Within PBEsol, the (001) surface of AgCu3 (Imma) (d_slab = 14.8 Å) is found to have an electron work function of 4.63 eV.
The (10-10) surface of CaMg2S3 (P-3m1) (d_slab = 9.8 Å) was studied in revTPSS, where its ionization potential (IP) equals 4.26 eV.
The (110) surface of ordered Zr2.5Ti0.5Zn2 (P4/mmm) (d_slab = 9.2 Å) was studied in HSE12, where its electron work function equals 4.18 eV.
Cu2Mg (P63/mmc) was studied in PBEsol, where its formation energy from the elements equals -0.13 eV per atom. In the lab, Cu2Mg (C15, Fd-3m) shows a formation enthalpy of -35 kJ/mol.
A neutral vacant S site (site 2 of 2) in S2SeSiY4 (P2/m) (32-atom simulation cell, with respect to the elemental phases) was studied in r2SCAN+SOC (remark: doubtful: it includes the strain energy of another functional's geometry), where its defect formation energy equals 4.76 eV.
A neutral vacant O site (1-fold site) in HfO8SrV2 (P-3m1) (supercell of 36 atoms) was studied in MS-B86bl, where its calculated largest eigenvalue gap in the neighborhood of the Fermi level equals 2.597 eV and its calculated highest occupied to lowest unoccupied eigenvalue gap equals 0.866 eV.
Within PBEsol, neutral antisite Ni on the Mn sublattice (14-fold site) in Co5Mn4Ni (P4/mmm) (supercell of 40 atoms) is found to have a N(E) within ~0.4 eV of EF of 1.211 states/eV per atom, a spin polarization ratio near the Fermi energy of 15.57 %, a net spin magnetic moment per cell of 67.17 μ_B and a highest spin magnetic moment among all atomic sites of 2.759 μ_B.
Within PBEsol, Co9Hf2Zr (C2/m) is found to have a N(E) within ~0.4 eV of EF of 1.371 states/eV per atom, a spin polarization ratio near the Fermi energy of -38.01 % and a highest spin magnetic moment among all atomic sites of 1.142 μ_B.
The (110) surface of Al5PtRh4 (P4/mmm) (d_slab = 8.3 Å) was studied in HSE06, where its electron work function equals 4.75 eV.
The (001) surface of InMgSr3 (Cmcm) (d_slab = 8.7 Å) was studied in HISS (remark: doubtful), where its N(E) within ~0.2 eV of EF equals 0.677 states/eV per atom.
A Sn atom occupying a W lattice site (next to 6 Te) in ordered W0.5Mo0.5S0.25Te1.75 (P3m1) (1-in-6 replacement) was studied in LDA (remark: doubtful: the moment doesn't fit the electron count, so bands are partly filled on this k-mesh), where its net spin magnetic moment per cell equals 0.636 μ_B and its highest spin magnetic moment among all atomic sites equals 0.161 μ_B.
Within PBEsol, a (11-20) film of InMgZn (roughly 9 Å in thickness, outermost In sites occupied by Al) is found to have an electron work function of 4.17 eV.
Within HISS, a (110) film of Cs2LiFeCl6 (about 14 Å thick) (remark: not the ground state) is found to have an electron affinity (EA) of 4.84 eV.
Within SOGGA, a (110) film of Mo2Ti (roughly 11 Å in thickness, outermost Ti sites occupied by Ta) (remark: doubtful) is found to have a N(E) within ~0.2 eV of EF of 0.745 states/eV per atom.
An Au atom occupying an Ag lattice site (site 1 of 2) in Ag3Pt (I4/mmm) (1-in-24 replacement) was studied in PBEsol, where its substitutional energy equals -0.11 eV.
A Sn atom occupying a Sb lattice site in half-Heusler NiSbTi (1-in-8 replacement) was studied in LDA, where its N(E) within ~0.4 eV of EF equals 1.270 states/eV per atom.